First-principles data

Cl₂ on an initially clean (100) surface of Si₀.₅Ge₀.₅ with tilted (buckled) dimers in a p(2×2) arrangement, coverage 0.82 per nm², reacted: split into 2 × Cl (on Si), 1 Cl-Cl bond opened by r2SCAN+rVV10 (remark: this method missed its lab check; one random arrangement of the alloy) => reactive adsorption energy E_ads vs. gas-phase adsorbate (more negative = stronger binding) -5.18 eV
GaMe3 adsorbed on Si(100)-(2×1), with one Br on each dimer atom, coverage 0.85 per nm², reacted: split into GaC2H6Br (with Br from the surface, unbound) and CH3 (on Si), 1 Ga-C bond opened by ωB97M-V//r2SCAN+rVV10 (remark: not checked against measurements; other products may be lower) => reactive adsorption energy E_ads vs. gas-phase adsorbate (more negative = stronger binding) -1.36 eV
Si2Cl6 adsorbed on bare β-Si3N4(0001), coverage 0.67 per nm², reacted: split into Si2Cl4 (on N and Si) and 2 × Cl (on Si), 3 Si-Cl bonds opened and 1 Si-Cl bond formed by ωB97M-V//r2SCAN+rVV10 (remark: not checked against measurements; the surface is metastable, as it has a lower form; other products may be lower) => reactive adsorption energy E_ads vs. gas-phase adsorbate (more negative = stronger binding) -7.59 eV
hexafluoroacetylacetone (enol) adsorbed on GaN(0001), with NH2 on three in four of the top Ga atoms and NH3 on the rest, coverage 0.95 per nm², reacted: split into C5HO2F6 (unbound) and H (on N), 1 O-H bond opened by RPBE-D3//r2SCAN+rVV10 (remark: not checked against measurements; the slab has an unscreened polarization field; other products may be lower) => reactive adsorption energy E_ads vs. gas-phase adsorbate (more negative = stronger binding) -1.25 eV
SiH₃(NiPr₂) adsorption on fluorinated bixbyite In₂O₃(111), bridging F coverage 3.4 nm⁻², coverage 0.56 per nm², reacted: its Si on 2 O, rearranged, and in the adsorbate 1 Si-H bond opened and 1 N-H bond formed, and in the surface 1 In-F and 1 In-O bonds opened by r2SCAN+rVV10 (remark: not checked against measurements; electrons probably enter the slab's conduction band, so it's sensitive to the cell and method; other products may be lower) => reactive adsorption energy E_ads vs. gas-phase adsorbate (more negative = stronger binding) -2.23 eV
SiH2(NEt2)2 adsorbed on bare rutile SnO2(110), coverage 0.58 per nm², reacted: its Si on 1 O, rearranged, and in the adsorbate 1 Si-H bond opened and 1 N-H bond formed by rev-vdW-DF2//r2SCAN+rVV10 (remark: not checked against measurements; electrons probably enter the slab's conduction band, so it's sensitive to the cell and method; depends on the slab's thickness; other products may be lower) => reactive adsorption energy E_ads vs. gas-phase adsorbate (more negative = stronger binding) -4.63 eV
MgCp2 adsorbed on bare Cu(100), coverage 0.99 per nm², reacted: split into MgC5H5 (on Cu) and C5H5 (on Cu), 5 Mg-C bonds opened by vdW-DF2 (remark: the same calculation in r2SCAN+rVV10 missed its lab check; other products may be lower) => reactive adsorption energy E_ads vs. gas-phase adsorbate (more negative = stronger binding) -0.91 eV
SiH2(NEt2)2 adsorbed on Ge(100)-(2×1), with one OH and one H on each dimer, and every OH on the same side of the row, coverage 0.39 per nm², reacted: split into SiC8H22N2O (with OH from the surface, unbound) and H (on Ge), 1 Si-H bond opened by RPBE-D3//r2SCAN+rVV10 (remark: not checked against measurements; other products may be lower) => reactive adsorption energy E_ads vs. gas-phase adsorbate (more negative = stronger binding) -1.57 eV